Computed values

orthorhombic Fe$_3$Al (Immm) by PBEsol -> volume 11.3 Å³/atom
trigonal As$_2$Se$_3$ (P$\bar{3}$m1) by evGW0@PBEsol -> calculated lowest direct bandgap 0.908 eV; vs measured: As2Se3 (phase not stated): smallest direct gap 2.0 eV (single crystal, 300 K, optical absorption)
tetragonal LaAu$_2$Ge$_2$ (I4/mmm), neutral Au vacancy defect, supercell of 25 atoms by r2SCAN -> mean radial displacement of the defect's first coordination shell (positive outward) -0.096 angstrom, largest atomic shift in the host crystal 0.124 angstrom
NiAu4Ag (P4/mmm), neutral He interstitial, 24-atom cell by PBEsol -> density of states within about 0.4 eV of the Fermi energy 0.604 states/eV per atom
tetragonal NiCo$_2$Te$_4$ (I4$_1$/amd), neutral Co on the Ni site, supercell of 28 atoms by r2SCAN -> density of states within about 0.4 eV of the Fermi energy 0.505 states/eV per atom
Zn4Hg4TeSSe6 (Pm) by r2SCAN+D3(BJ)+SOC -> calculated electronic band gap 0.00 eV
triclinic Hg$_2$Zn$_2$SeTe$_3$ (P1) by PBEsol -> calculated electronic band gap 0.00 eV
WMo2Al8 (C2/m), (100) surface, 9.0 Å film by r2SCAN -> average nearest-neighbour interatomic distance 2.619 angstrom, extent of the slab's atomic coordinates along the surface normal 8.444 angstrom, shortest interatomic distance d$_{min}$ 2.560 angstrom
monoclinic MgAg$_8$In$_2$ (C2/m) by PET-OMat-S (machine-learned potential) (remark: without LO-TO splitting) -> highest Γ-point phonon frequency 206 1/cm
cubic Sr$_4$Zn (Pm$\bar{3}$m), Al substitutional on Zn, 1 in every 8 substituted by r2SCAN+SOC -> density of states within about 0.4 eV of the Fermi energy 1.254 states/eV per atom
HfZr2NbN4 (R3m), (11-20) surface, 6.4 Å film by MACE-MPA-0 (machine-learned potential) -> E$_{surf}$ 2.23 J m-2
tilasite (CaMgAsO$_4$F), Na substitutional on Ca, 1 in every 4 substituted by HSE06 -> energy of substitution 5.86 eV
H-type La$_2$Si$_2$O$_7$, neutral La vacancy defect (site 2 of 4), supercell of 44 atoms by PBEsol -> net spin magnetization integrated over the cell 3 μB, largest single-site spin moment (m$_{max}$) 0.430 μB
triclinic NiCu$_7$Zn$_4$ (P$\bar{1}$) by EV93 -> density of states within about 0.4 eV of the Fermi energy 0.338 states/eV per atom
tetragonal YCu$_4$(0 0 1) surface (I4/mmm), 4.4 Å thin film by BEEF-vdW -> work function 3.46 eV
Sc4SbBi3 (P2/c) by r2SCAN+SOC -> formation energy -0.91 eV/atom
tetragonal PtPb$_2$(1 0 0) surface (I4/mcm), 13.9 Å thin film by SOGGA (remark: doubtful: it includes the strain energy of another functional's geometry) -> E$_{surf}$ 0.61 J m-2
ordered Rb₀.₅K₁.₅NaAs (P3m1) by HLE16 -> calculated electronic band gap 1.13 eV
orthorhombic TiHfCN (Pmm2) by HSE06 -> density of states within about 0.4 eV of the Fermi energy 0.211 states/eV per atom
MgCdZn2O4 (I-4m2) by r2SCAN+D3(BJ) (remark: doubtful: it includes the strain energy of another functional's geometry) -> formation energy -1.79 eV/atom
9R Li(0001) surface, 22.3 Å thin film by r2SCAN+D4 -> density of states within about 0.2 eV of the Fermi energy 0.477 states/eV per atom
hexagonal La$_3$Y$_2$Sn$_3$ (P6$_3$/mcm) by PBEsol -> density of states within about 0.4 eV of the Fermi energy 1.018 states/eV per atom
In3GaNAs3 (P1), Pb substituting for Ga, 1 in 4 by r2SCAN+SOC (remark: doubtful: it includes the strain energy of another functional's geometry) -> energy of substitution 1.42 eV
tetragonal K$_2$NaIrCl$_6$ (I4/m), I substitutional on Cl (2-fold site), 1 in every 18 substituted by PBEsol -> energy of substitution 0.81 eV